Computed values

c-In2O3, N_O, charge +2, spin 1/2, about C1 symmetry, nucleus: In with 5 O at 2.14 to 2.19 Å and 1 N at 2.29 Å, 2.29 Å from the atom with the most spin by DD-PBE0 on HSE06 geometries → quadrupole coupling eQVzz/h of ¹¹⁵In 125 MHz, net spin on the atom (in its Voronoi cell) -0.002 electrons
ZnGaInO4 in P2/m, monoclinic, F_i–W_In, Ga and Zn ordered in rows, charge +1, spin 1/2, on the In site with 6 O at a mean 2.19 Å, about Cs symmetry, nucleus: In with 6 O at 2.14 to 2.24 Å, 3.31 Å from the atom with the most spin, mean of 2 alike by HSE06 (remark: sensitive to the k-mesh) → quadrupole coupling eQVzz/h of ¹¹⁵In 193 MHz, field-gradient asymmetry η 0.45, net spin on the atom (in its Voronoi cell) 0.020 electrons, net s spin on the atom (in its PAW sphere) 0.018 electrons, net p spin on the atom (in its PAW sphere) 0.006 electrons, net d spin on the atom (in its PAW sphere) 0.001 electrons